Computed values

formula; space group; method; ħω_p (intraband, unscreened) [eV]; lowest unscreened intraband plasma energy over electric-field directions [eV]; lowest-energy plasmon [eV]; solar absorptance at zero transmittance [%]; luminous transmittance T_lum for a 10 nm thin film [%]; width of the photon-energy range with hyperbolic dispersion [eV]
Mg2Ga5; I4/mmm, no. 139; r2SCAN; 4.91; 3.71; 13.73; 32; 7; 0.00